DFT results

Calculations on AgCuIn (space group Cm, no. 8) (+1% biaxial strain in the (001) plane) with r²SCAN yield an average DOS within approximately ±0.4 eV of the Fermi level of 0.226 states/eV per atom, an elastic strain energy of 0.800 meV/atom and an average in-plane stress (σ_xx + σ_yy)/2 (tensile > 0) of 0.677 GPa.
Calculations on HfZrTi4N6 (space group C2/m, no. 12) (+0.8% uniaxial strain along [001]) with PBEsol yield a cell volume per atom of 10 Å^3/atom.
With HSE06@PBE, we obtain for K6ZnTe4 (space group P63mc, no. 186) (-2% biaxial strain in the (0001) plane) a calculated band gap E_g of 2.4 eV.
Calculations on In6AlGaS8 (space group Amm2, no. 38) (+2.4% biaxial strain in the (010) plane, other dimensions held) with PBE yield an elastic strain energy of 4.999 meV/atom and an average in-plane stress (σ_xx + σ_yy)/2 (tensile > 0) of 1.223 GPa.
Calculations on Ti2SnSiO8 (space group Pmmm, no. 47) (at 16 GPa) with GLLB-SC yield a calculated smallest direct gap of 3.437 eV.
Calculations on Y2CoSn8 (space group P4/mmm) with PBE yield a bulk elastic modulus of 63 GPa.
Calculations on Cd2HgZnS4 (space group P3m1) (+0.8% biaxial strain in the (0001) plane) with TPSS yield a calculated smallest direct gap of 0.825 eV.
With PBE+U, we obtain for K3Cu2NiF9 (space group P4/mmm, no. 123) a net magnetic moment μ of 0.1 μB per atom.